DFT results

crystal, case, theory, remark, "segregation energy at the most stable site, relative to a substitutional site in bulk W (negative = favorable segregation) [eV]"
Ti solute at the Σ9(221)[11̄0] STGB in bcc W, one solute atom per 0.90 nm², r2SCAN, this method missed its lab check, -0.17